DFT results

Al (Fm3̄m), Nb randomly substituted for Al, c = 5.8/100 per lattice site
functional: r2SCAN on PBEsol geometries
Fermi-level DOS per atom: 0.39 states/(eV atom)

indium gallium oxide (amorphous, 1 In per 5 Ga), O atom (bonded to 3 Ga; 2.84 Å from the defect) at an O vacancy (charge +2; the missing O was bonded to 3 Ga; nearest metals Ga at 2.1 Å, Ga at 2.4 Å, Ga at 3.0 Å, Ga at 3.1 Å and Ga at 3.6 Å)
functional: r2SCAN
remark: not checked against measurements; a learned potential made the glass; includes a lasting rearrangement of the glass; without the cell's charged background, about 0.2 eV higher per unit of positive charge; with the core hole its sign may differ
O 1s binding energy shift in the initial-state approximation, relative to the O mean in the pristine film: 0.36 eV
initial-state oxygen 1s core-electron binding energy minus that of the same atom without the defect: 0.03 eV

subsurface interstitial O under the Ru(10-10) surface, the most weakly bound atom of an adsorbed layer of 10.1 O atoms/nm² (7 per cell), with the others left on the surface, most stable site up to 2.15 Å deep
functional: rev-vdW-DF2
remark: this method missed its lab check on pure metals
E_rel with respect to O_ads: 2.45 eV

W₂C (P3̄1m), vacancy-mediated migration of Be, substitutional on the W site, paired with a W vacancy, chemical potentials limited by the elemental phases or spontaneous vacancy formation, competing compounds neglected
functional: PBEsol on r2SCAN geometries
remark: the same calculation in r2SCAN missed its lab check; diffusion in real samples may be far faster
diffusion activation energy at the equilibrium vacancy concentration under W-rich conditions: 4.27 eV
diffusion activation energy at the equilibrium vacancy concentration under C-rich conditions: 4.16 eV

HCl* on NiSi₂(111) (Si-terminated) with 8.7 Cl per nm² pre-adsorbed, surface cell area 1.15 nm²
functional: optB88-vdW//rev-vdW-DF2
remark: the same calculation in rev-vdW-DF2 missed its lab check on clean surfaces; the surface itself rearranges
binding energy to the surface (negative if bound): -0.22 eV
adsorption energy penalty vs. the clean surface (positive = weaker binding): 0.01 eV

solid Ga(C9H16NO2)3 (C9H16NO2 has SMILES CCOCCN=C(C)C=C(C)[O-]), molecular crystal, sp. gr. P21/c, Z(primitive) = 4
functional: PBE0-D4//rev-vdW-DF2
remark: the same calculation in rev-vdW-DF2 missed its lab check on differences between like compounds
static sublimation energy without vibrational contributions: 143.9 kJ/mol
ΔH_subl at 298 K (est., static energy less 2RT): 139.0 kJ/mol
D4 dispersion contribution to the static sublimation energy: 163.6 kJ/mol

Cu(100) clean surface, reaction WCl5 → WCl4* + Cl* (dissociative adsorption), 1.01 nm² surface cell
functional: r2SCAN+rVV10
remark: not checked against measurements
binding energy before reaction (negative if bound): -3.44 eV
reaction energy relative to the separated reactants: -3.40 eV
reaction energy relative to the separated reactants, product at the best site found: -3.84 eV

β-Si₃N₄(0001) (NH₂: 6.0 nm⁻², NH: 6.0 nm⁻²), band of the symmetric N-H stretch of weakly hydrogen-bonded NH2 bonded to Si (one mode per cell) at the reacting site after the step N-HfCl3* + N2H4 → N-HfCl2(NHNH2)* + HCl (earlier: HfCl4 binds at N-H and loses Cl as HCl), cell area 1.5 nm²
functional: r2SCAN+rVV10
remark: such values missed their lab check in r2SCAN+rVV10; the product may have lower forms; rough for a hydrogen-bonded group
anharmonic wavenumber estimated from a Morse potential: 3364 1/cm

the aqueous cleavage of the Si-O bond of Si(OH)2-O in the ring Si(OH)2O(SiH2O)4 (a cluster model of SiO2) by F⁻ with NH4⁺, 3 further explicit waters, etchant at 1 mol/L, its parts already together, associative path
functional: ωB97M-V/SMD//B3LYP-D4
remark: this method missed its lab check
gas-phase ΔE_el part of the activation Gibbs energy at 25 °C: -58.9 kJ/mol
implicit-solvent correction to the activation free energy at 25 °C: 37.9 kJ/mol
ΔZPE‡ at 25 °C: 13.5 kJ/mol
ΔH_therm contribution to ΔG‡(25 °C): -3.1 kJ/mol
−TΔ‡S (25 °C): 65.2 kJ/mol

excess oxygen atom in a-Ti₄₇N₃₃O₂₀, averaged over cells, highest saddle of the easiest percolating path
functional: r2SCAN
remark: a learned potential made the glass
shortest O–host distance: 1.91 Å
N_c of O: 3.3

the gas-phase dissociative ionization e⁻ + Sb(SMe)3 → Sb(SMe)2⁺ + SMe + 2 e⁻
functional: ωB97M-V//ωB97X-D3(BJ)
remark: not checked against measurements
thermochemical threshold E_th(0 K): 9.26 eV

diffusion of subsurface H toward the Si-terminated PtSi(011) surface, b shortest, c longest (b < a < c), H layer of 10.1 nm⁻², 8 per cell, least tightly bound atom from its most stable site at depth ≤ 2.37 Å to its most stable site on the surface, with the others still on the surface
functional: rev-vdW-DF2
remark: not checked against measurements
E_a (overall, without ZPE): 0.22 eV
zero-point energy correction to the barrier: 0.01 eV
rate prefactor ν at 300 °C: 7e+12 s⁻¹